amorphous mixed oxide of indium, gallium and zinc in the atomic proportions 1:1:2, O atom (bonded to 2 In, 1 Ga and 1 Zn; 3.90 Å from the defect) at interstitial H (charge +1; as a hydroxyl; nearest metals Ga at 2.4 Å, Ga at 2.6 Å, In at 2.8 Å, Zn at 3.1 Å and In at 3.3 Å) by r2SCAN (remark: such values missed their lab check; a learned potential made the glass) → ¹⁷O quadrupole coupling constant (C_Q) -3.77 MHz, electric-field-gradient (EFG) asymmetry η 0.47
amorphous In-Ga-Zn oxide (In:Ga:Zn = 1:3:6), O atom (bonded to 1 Ga and 3 Zn at 1.88 to 2.16 Å), defect-free, quenched sample 2 by HSE06 on r²SCAN geometries (remark: such values missed their lab check; a learned potential made the glass; the sign means little, as η is near 1) → ¹⁷O quadrupole coupling constant (C_Q) -2.12 MHz
amorphous InGaZnO4 of low density (5.53 g/cm³), O atom (bonded to 4 In; 3.21 Å from the defect) at an O vacancy holding two H (charge 0; as two H on metals; the missing O was bonded to 2 In, 1 Ga and 1 Zn; nearest metals Ga at 1.7 Å, Zn at 2.1 Å, In at 2.5 Å, In at 2.8 Å and Ga at 2.9 Å) by r2SCAN (remark: such values missed their lab check; a learned potential made the glass) → ¹⁷O quadrupole coupling constant (C_Q) 2.79 MHz, electric-field-gradient (EFG) asymmetry η 0.51
amorphous Ga-Zn-O with Ga:Zn = 1:2, O atom (bonded to 1 Ga and 3 Zn; to 1 Ga and 2 Zn without the defect; 3.05 Å from the defect) at interstitial H (charge -1; as H on metal; nearest metals Zn at 1.6 Å, Zn at 1.7 Å, Zn at 2.9 Å, Ga at 3.0 Å and Zn at 3.2 Å) by r2SCAN (remark: such values missed their lab check; a learned potential made the glass; usually not the lowest form at this charge) → ¹⁷O quadrupole coupling constant (C_Q) 3.02 MHz, electric-field-gradient (EFG) asymmetry η 0.60
amorphous mixed oxide of indium, gallium and zinc in the atomic proportions 1:1:4, O atom (bonded to 2 In and 2 Zn; 2.76 Å from the defect) at interstitial H (charge +1; as a hydroxyl; nearest metals Ga at 2.5 Å, Zn at 2.5 Å, Zn at 2.6 Å, Zn at 2.7 Å and In at 2.8 Å) by LAK on r²SCAN geometries (remark: such values missed their lab check; a learned potential made the glass; the sign means little, as η is near 1) → ¹⁷O quadrupole coupling constant (C_Q) -2.85 MHz
amorphous mixed oxide of indium, gallium and zinc in the atomic proportions 2:1:2, O atom (bonded to 1 In, 1 Ga and 2 Zn; 3.55 Å from the defect) at interstitial H (charge -1; as a hydroxyl; nearest metals Ga at 2.5 Å, Ga at 2.6 Å, Zn at 2.7 Å, Zn at 2.7 Å and Zn at 3.0 Å) by LAK on r²SCAN geometries (remark: such values missed their lab check; a learned potential made the glass; it may ionize in a larger cell; metals trap two of the electrons, and in HSE06 such forms are almost never as stable as charge +1; includes a lasting rearrangement of the glass; the sign means little, as η is near 1) → ¹⁷O quadrupole coupling constant (C_Q) -1.95 MHz
amorphous mixed oxide of indium, gallium and zinc in the atomic proportions 2:3:1, O atom (bonded to 3 In; 3.57 Å from the defect) at an O vacancy (charge 0; the missing O was bonded to 1 In and 2 Ga; nearest metals Ga at 1.5 Å, Ga at 1.5 Å, In at 2.3 Å, Ga at 2.7 Å and Ga at 3.5 Å) by LAK on r²SCAN geometries (remark: such values missed their lab check; a learned potential made the glass) → ¹⁷O quadrupole coupling constant (C_Q) 3.17 MHz
amorphous mixed oxide of indium, gallium and zinc in the atomic proportions 2:1:1, O atom (neighbours Zn at 1.90 Å (which has 4 O), Zn at 1.96 Å (4 O), Zn at 1.97 Å (3 O), In at 2.19 Å (6 O); H at 2.14 Å; 2.02 Å from the defect) at an O vacancy holding one H (charge -1; as H on metal; the missing O was bonded to 1 Ga and 2 Zn; nearest metals Zn at 1.6 Å, Ga at 1.6 Å, Zn at 2.2 Å, Zn at 2.6 Å and In at 3.3 Å) by r2SCAN (remark: such values missed their lab check; a learned potential made the glass; the structure isn't a minimum in HSE06; it may ionize in a larger cell; metals trap two of the electrons, and in HSE06 such forms are almost never as stable as charge +1) → ¹⁷O quadrupole coupling constant (C_Q) 2.78 MHz, electric-field-gradient (EFG) asymmetry η 0.71